Simulation summary

We ran ωB97M-V/SMD//B3LYP-D4 on the intermediate in the aqueous cleavage of the Si-H bond of Si(SiH3)(OH)2-H (a cluster model of silicon) by HF2⁻ with NH4⁺ (3 further explicit waters, etchant at 1 mol/L, its parts already together, associative path; at this point: adduct) and found that its WBI(Si–H_leaving) is 0.85, its IAO charge on the central Si atom is 1.25 e, its q_IAO(leaving H) is -0.23 e and its Wiberg bond index (WBI) for the new Si-F bond is 0.37.
We ran harmonic transition-state theory on rev-vdW-DF2 on Si2H6* → 2 SiH3* on Cp-precovered Mo(110) (2.3 Cp/nm²) (cell cross-section 1.75 nm^2) (remark: this method missed its lab check on clean surfaces' barriers; the path may rise further; only an estimate, as no saddle converged) and found that its log10 of the reverse rate coefficient in s⁻¹ per surface site at 300 °C, for unit coverages of the reacting species is -22.8.